tetragonal MgZn3O4 in I4/mmm, #139, neutral O vacancy defect (Vac_O) (next to 2 Mg and 4 Zn), 40-atom cell, from the pure elements / MACE-MPA-0 (machine-learned potential) / ΔEf 5.29 eV
monoclinic AlB2P2As in P21, #4, neutral B vacancy defect (Vac_B) (next to 4 P), 48-atom cell, from the pure elements / r2SCAN meta-GGA / ΔEf 2.48 eV
hexagonal ZrTa2AlC2 in P63/mmc, #194, neutral antisite Zr on the Al sublattice (Zr_Al), 48-atom cell, from the pure elements / DFT (PBEsol) / ΔEf 1.07 eV
cubic V6RhCo in Pm-3, #200, neutral Rh vacancy defect (Va_Rh), 32-atom cell, from the pure elements / BEEF-vdW (remark: doubtful: it includes the strain energy of another functional's geometry) / ΔEf 4.14 eV
orthorhombic TaNb15 in Cmmm, #65, neutral Nb vacancy defect (Vac_Nb) (site 4 of 7), 32-atom cell, Nb-rich / r2SCAN meta-GGA / ΔEf 3.01 eV
orthorhombic Mg2PbSnSe4 in Pmm2, #25, neutral Se vacancy defect (Vac_Se) (site 3 of 4), 32-atom cell, from the pure elements / HSE06 hybrid DFT / ΔEf 2.54 eV
triclinic Cd3Zn3STe5 in P1, #1, neutral Cd vacancy defect (Vac_Cd) (site 1 of 3), 24-atom cell, from the pure elements / rev-vdW-DF2 (remark: doubtful: it includes the strain energy of another functional's geometry) / ΔEf 2.05 eV
orthorhombic ZrSi2C3 in Pmm2, #25, neutral H interstitial (H_i), 24-atom cell, from the pure elements / HSE06 hybrid DFT (remark: doubtful: it includes the strain energy of another functional's geometry) / ΔEf 0.68 eV
monoclinic Sn3Ge13 in Cm, #8, neutral Sn vacancy defect (Vac_Sn) (site 1 of 3), 48-atom cell, Sn-rich / MACE-MPA-0 (machine-learned potential) / ΔEf -0.38 eV
monoclinic Sn3Si5CGe7 in Cm, #8, neutral Si vacancy defect (Vac_Si) (site 3 of 5), 48-atom cell, from the pure elements / rSCAN (remark: doubtful: it includes the strain energy of another functional's geometry) / ΔEf 2.84 eV
tetragonal SnCr2Te4 in I41/amd, #141, neutral Sn vacancy defect (Vac_Sn), 28-atom cell, from the pure elements / MS0 (remark: doubtful: it includes the strain energy of another functional's geometry) / ΔEf -0.16 eV
tetragonal YRhPtSi2 in P4/nmm, #129, neutral Y vacancy defect (Vac_Y), 40-atom cell, from the pure elements / DFT (PBEsol) / ΔEf 4.42 eV
orthorhombic CsGdMnSe3 in Cmcm, #63, neutral Se vacancy defect (Vac_Se) (next to 1 Mn), 36-atom cell, from the pure elements / r2SCAN meta-GGA (remark: not the ground state; doubtful: it includes the strain energy of another functional's geometry) / ΔEf 4.35 eV
Y4ZrN5 in I4/m, neutral Zr-on-Y antisite, 30-atom cell, from the pure elements / MS-PBEl (remark: doubtful: it includes the strain energy of another functional's geometry) / ΔEf 0.14 eV
tetragonal La2Au4AgGe3 in P-4m2, #115, neutral antisite Ge on the Au sublattice (Ge_Au) (site 2 of 3), 30-atom cell, from the pure elements / r2SCAN meta-GGA / ΔEf 0.90 eV
orthorhombic TiW2MoAl12 in Pmm2, #25, neutral O interstitial (O_i), 32-atom cell, from the pure elements / r2SCAN meta-GGA / ΔEf -1.42 eV
Ir2Rh3 in P-1, neutral Rh vacancy (site 1 of 3), 30-atom cell, Rh-rich / BEEF-vdW (remark: doubtful: it includes the strain energy of another functional's geometry) / ΔEf 1.61 eV
β-rubidium silanide, neutral native Rb interstitial (Rb_i), 30-atom cell, from the pure elements / LAK (remark: doubtful: it includes the strain energy of another functional's geometry) / ΔEf 1.83 eV
B2 ZnZr, neutral O interstitial (O_i), 32-atom cell, Zr-rich / DFT (PBEsol) / ΔEf -3.71 eV
trigonal Mg3Y3AuAgCu in P3, #143, neutral antisite Cu on the Mg sublattice (Cu_Mg), 27-atom cell, from the pure elements / MACE-MPA-0 (machine-learned potential) / ΔEf 0.33 eV
tetragonal SrTi2Nb2O6 in P4/mmm, #123, neutral antisite Ti on the Nb sublattice (Ti_Nb), 44-atom cell, from the pure elements / DFT (PBEsol) / ΔEf -0.89 eV
orthorhombic RuNiCu2Al4 in Amm2, #38, neutral antisite Ni on the Ru sublattice (Ni_Ru), 32-atom cell, from the pure elements / HSE06 hybrid DFT (remark: doubtful: it includes the strain energy of another functional's geometry) / ΔEf 0.82 eV
tetragonal Sc2FeAg in P4/mmm, #123, neutral native Ag interstitial (Ag_i), 32-atom cell, from the pure elements / HSE06 hybrid DFT (remark: doubtful: it includes the strain energy of another functional's geometry) / ΔEf 3.03 eV
Hf3ZrPd2 in P4mm, neutral Zr-on-Hf antisite (next to 5 Hf, 4 Pd and 4 Zr), 24-atom cell, from the pure elements / PET-OMat-S (machine-learned potential) / ΔEf 0.07 eV
tetragonal Y5PdAl4 in P4/mmm, #123, neutral antisite Y on the Al sublattice (Y_Al) (8-fold site), 40-atom cell, from the pure elements / r2SCAN-L (remark: doubtful: it includes the strain energy of another functional's geometry) / ΔEf 1.60 eV
tetragonal VWIr2 in P4/mmm, #123, neutral H interstitial (H_i), 32-atom cell, from the pure elements / SevenNet-0 (machine-learned potential) / ΔEf 0.06 eV
rhombohedral Al7P6As in R3m, #160, neutral antisite As on the Al sublattice (As_Al) (site 4 of 7), 56-atom cell, from the pure elements / r2SCAN meta-GGA / ΔEf 3.05 eV
tetragonal VSiSb in P4/nmm, #129, neutral N interstitial (N_i), 24-atom cell, from the pure elements / rSCAN (remark: doubtful: it includes the strain energy of another functional's geometry) / ΔEf 1.77 eV
monoclinic Ca2TeO5 in C2/c, #15, neutral antisite Te on the Ca sublattice (Te_Ca), 32-atom cell, from the pure elements / HSE06 hybrid DFT (remark: doubtful: it includes the strain energy of another functional's geometry) / ΔEf 6.64 eV
inverse spinel nickel manganite in Imma, #74, neutral Ni vacancy defect (Vac_Ni), 28-atom cell, from the pure elements / BLYP (remark: doubtful: it includes the strain energy of another functional's geometry) / ΔEf 0.84 eV
tetragonal MnFeNi2 in P4/mmm, #123, neutral H interstitial (H_i), 32-atom cell, from the pure elements / DFT (PBEsol) / ΔEf -0.05 eV
Rh2Ni5Al7 in P2/m, neutral Al vacancy (site 4 of 4), 28-atom cell, from the pure elements / MACE-MPA-0 (machine-learned potential) / ΔEf 2.41 eV